Computed values

Ba$_3$Bi$_4$Sc$_2$ (C2/m, No. 12), neutral Ba monovacancy (VBa) (3-fold site), 27-atom supercell, elemental reference states by WC (remark: doubtful: it includes the strain energy of another functional's geometry) => defect formation energy 3.96 eV
AgPt$_7$ (Fm$\bar{3}$m, No. 225), neutral Pt monovacancy (VPt) (next to 2 Ag and 10 Pt), Ag-rich limit, 32-atom supercell by optB86b-vdW (remark: doubtful: it includes the strain energy of another functional's geometry) => defect formation energy 1.29 eV
LaAuGa2 (R-3m), neutral La vacancy, 32-atom cell, from the pure elements by PET-MAD-S 1.6 (machine-learned potential) => defect formation energy 3.68 eV
AlCu$_2$Ti (P6$_3$/mmc, No. 194), neutral Ti on the Al site (TiAl), 32-atom supercell, elemental reference states by PET-OMAD-S (machine-learned potential) => defect formation energy 1.61 eV